Computed values

Formula & Space group & Case & Theory & Result \\
\hline
C18H12P4 & P-1 & at 3 GPa & HSE06+D3 & cell length a 5.218 Å; b-axis length 7.119 Å; cell parameter along the c axis 9.991 Å; density 1.625 g/cm³; mean nearest-neighbor separation 1.198 Å; minimum first-shell coordination distance d_min of C 1.077 Å \\
ordered SnS0.2Te0.8 & Imm2 & biaxially strained by +1.5% in the (100) plane & r2SCAN & cell volume per atom 32 A^3/atom \\